Simulation summary

* Si⁰–Ge–O diffusion pathway of B, with Ge substituted for Si²⁺, in the -5.0%-strained Si(001)/SiO$_{2}$ interface model A (entry 32: Si–Si distance 2.36 Å, Si–O–Si angle 142°): r2SCAN (VASP, relaxed, force limit: 0.08, spin orbit: False) ΔE of the hop -1.70 eV
* adsorbed oxygen on the (111) face of platinum held at a strain of +2% and exposed to 1000 L of O$_{2}$ at T = 280 K: r2SCAN (VASP) differential O adsorption energy at the final coverage -1.37 eV, average O adsorption energy -1.37 eV
* chemisorbed O on 1 ML Zn/Os(0001) strained by +3%: the mean of r2SCAN and BEEF-vdW adsorption energy ΔE_O at θ = 1/4 ML -2.13 eV, O–surface stretching frequency at 1/4 ML 380 cm⁻¹, ΔE for exchanging the top two layers in the presence of oxygen 1.0 eV/atom
* oxygen on V(110) at -3% strain: RPA (VASP) adsorption energy ΔE_O at θ = 1/4 ML -5.00 eV, adsorption energy E$_{ads}$ of the O added between 1/4 and 1/2 ML -4.14 eV
* O* on the Pd monolayer of Pd/Ir/Rh(111) with +1% applied strain: the mean of r2SCAN and BEEF-vdW adsorption energy ΔE_O at θ = 1/4 ML -1.06 eV, adsorption energy E$_{ads}$ of the O added between 1/4 and 1/2 ML -0.35 eV, ΔE for exchanging the top two layers in the presence of oxygen 0.070 eV/atom
* substitutional Sn on Si site 1 (1 Ge and 3 Si neighbors) in layer 3 of the a-Ti$_{0.33}$(Si,Ge)0.67/Si$_{0.5}$Ge$_{0.5}$ interface (sample 3): r²SCAN dopant-induced volume change ΔV 7.56 Å3, energy remaining after the dopant is removed 0.00025 eV, unrecovered volume change after removing the dopant (magnitude) 0.25 Å3
* Σ = 5 (210) grain boundary in molybdenum with a substitutional S solute occupying the roomy site: PET-MAD (a learned potential) grain boundary segregation energy per defect -2.47 eV, boundary energy γ 0.17 J/m2, grain boundary expansion 0.770 Å
* selenium impurity occupying silicon site 1 in plane 3, surrounded by 4 Si, at an amorphous Ti$_{0.50}$Si$_{0.50}$ contact on silicon (wide sample 7): HSE06 + spin-orbit coupling (remark: the film changed) ΔE$_{seg}$ (bulk reference) -1.78 eV, change in n-type Schottky barrier height -0.187 eV
* Mo Σ11(332) GB with O substituted at its most open site and S at its most compressed site: r2SCAN (our DFT code, on a learned potential's structure, coarse mesh) grain boundary segregation energy per defect -1.60 eV
* aluminum dopant occupying germanium site 2 in atomic plane 1, surrounded by 3 Ti, 2 Ge and 1 Si atoms, in sample 10 of the interface between Si$_{0.5}$Ge$_{0.5}$ and amorphous Ti$_{0.50}$(Si,Ge)0.50: r²SCAN dopant-induced volume change ΔV -1.35 Å3, energy remaining after the dopant is removed 0.0010 eV, unrecovered volume change after removing the dopant (magnitude) 0.23 Å3
* Rh Σ11(113) GB with N segregated to interstitial site 1 in a 2× supercell: r2SCAN (VASP, on a learned potential's structure, grain ang: 14, mesh ang: 32, relaxed ang: 10) grain boundary segregation energy per defect -0.39 eV
* O diffusion via the Si³⁺-AlH-Ge path, with AlH on the O site and Ge on the second Si³⁺ site, at the Si(110)/SiO$_{2}$ interface (model D, across site 22, ∠Si-O-Si = 145°): HSE06 (CP2K, on relaxed structures) ΔE of the hop 1.62 eV
* P hopping along Si³⁺-O-Si⁴⁺ at a Si(110)/SiO2 interface, model A (across 19: Si-O-Si 143°) at +3.0% strain: HSE06 (VASP, on relaxed structures, test path: True) migration barrier height ΔE$_{m}$ 0.76 eV
* O* on the Pt monolayer of Pt/Au/Ag(111): BEEF-vdW (VASP, free layers: 2, k points: 12, layers: 4) adsorption energy ΔE_O at θ = 1/4 ML -1.41 eV
* Sn for Si in the film (site 22, with 8 Ti and 2 Si as neighbours) at a contact of amorphous Ti0.50Si0.50 on Si, wide sample 4: HSE06 (VASP, unrelaxed) ΔE$_{seg}$ (bulk reference) 0.36 eV, change in n-type Schottky barrier height 0.000 eV
* insertion of GaH into the H$_{3}$CH$_{2}$Si–OH bond: CCSD(T) (PySCF, basis: cc-pV(T+d)Z) E$_{bind}$ of the complex 28.48 kJ/mol
* chemisorbed O on 1 ML Rh/Ru(0001) after dosing 10 L of O$_{2}$ at 450 K: kinetic Monte Carlo on BEEF-vdW (VASP, hop ceiling: 0.15) oxygen coverage 0.34 ML
* selenium dopant occupying germanium site 3 in atomic plane 3, surrounded by 1 Ti, 1 Ge and 2 Si atoms, in sample 3 of the interface between Si$_{0.5}$Ge$_{0.5}$ and amorphous Ti$_{0.62}$(Si,Ge)0.38: r²SCAN dopant-induced volume change ΔV 0.783 Å3, energy remaining after the dopant is removed 0.00025 eV, unrecovered volume change after removing the dopant (magnitude) 0.21 Å3
* oxygen on Rh(111), after 300 L of O2 at 600 K: BEEF-vdW (VASP) differential O adsorption energy at the final coverage -1.22 eV, average O adsorption energy -1.56 eV
* Cu Σ11(113) GB with C segregated to interstitial site 1 in a 3× supercell: r2SCAN (CP2K, on a learned potential's structure, mesh ang: 28, transmission mesh ang: 130) specific GB resistivity γ 0.445 fΩ m²
* Cu Σ11(332) grain boundary with O at interstitial site 2: r2SCAN (CP2K, on a learned potential's structure, mesh ang: 28, transmission mesh ang: 130) specific GB resistivity γ 0.466 fΩ m²
* C_Si in the film at the a-Ti$_{0.50}$Si$_{0.50}$/Si interface (sample 18, site 12, neighbors: 8 Ti, 1 Si): HSE06 + spin-orbit coupling ΔE$_{seg}$ (bulk reference) 0.49 eV, change in n-type Schottky barrier height 0.022 eV
* clean Σ5(210) Cu GB: r2SCAN (VASP, on a learned potential's structure, cutoff ev: 450, mesh ang: 45) boundary energy γ 1.007 J/m2
* the insertion of AlF into H3Si-SH: MP2 (PySCF, basis: jul-cc-pV(5+d)Z) E(products) − E(reactants) -121.39 kJ/mol
* molybdenum (110) surface with adsorbed O from an O$_{2}$ exposure of 99 × 10⁻⁶ Torr·s at 450 K: kinetic Monte Carlo on r2SCAN (VASP, runs: 64) oxygen coverage 0.76 ML
* chemisorbed O on 1 ML Al/Ag(111) strained by +3%: HSE06 (our DFT code) differential O adsorption energy from 1/2 to 1 ML -5.84 eV
* oxygen adlayer on an Ir(111) slab strained by +4%: the mean of r2SCAN and BEEF-vdW adsorption energy ΔE_O at θ = 1/4 ML -1.99 eV, adsorption energy E$_{ads}$ of the O added between 1/4 and 1/2 ML -1.44 eV, differential O adsorption energy from 1/2 to 1 ML -0.92 eV, adsorption-induced work-function shift ΔΦ at θ = 1/4 ML 0.01 eV, ΔE for exchanging the top two layers in the presence of oxygen 0.00 eV/atom
* O-doped W Σ9(114) grain boundary (interstitial site 1): r²SCAN grain boundary segregation energy per defect -2.41 eV, grain boundary expansion 0.470 Å
* substitutional B on Si site 1 (1 Ti and 4 Si neighbors) in layer 2 of the a-Ti$_{0.50}$Si$_{0.50}$/Si interface (sample 5): r²SCAN dopant-induced volume change ΔV -11.1 Å3, energy remaining after the dopant is removed 0.0011 eV, unrecovered volume change after removing the dopant (magnitude) 0.47 Å3
* P-doped a-Co$_{0.50}$Si$_{0.50}$/Si contact (sample 2, dopant on Si site 3 in plane 3, with 4 Si neighbors): r2SCAN (VASP, relaxed, k points: 4) ΔE$_{seg}$ (bulk reference) -0.66 eV, change in n-type Schottky barrier height -0.560 eV, dopant-induced volume change ΔV -1.39 Å3
* P_Si in the film at the a-Y$_{0.33}$Si$_{0.67}$/Si interface (sample 4, site 3, neighbors: 3 Y, 3 Si): r²SCAN dopant-induced volume change ΔV 2.53 Å3, energy remaining after the dopant is removed 0.00068 eV, unrecovered volume change after removing the dopant (magnitude) 0.29 Å3
* boron dopant replacing germanium at site 6 of plane 1, next to 1 Ti, 1 Ge and 2 Si atoms, in an amorphous Ti$_{0.50}$(Si,Ge)0.50 contact to Si$_{0.5}$Ge$_{0.5}$ (wide sample 6): r2SCAN (our DFT code, on VASP's structure) ΔE$_{seg}$ (bulk reference) 0.21 eV, change in n-type Schottky barrier height 0.062 eV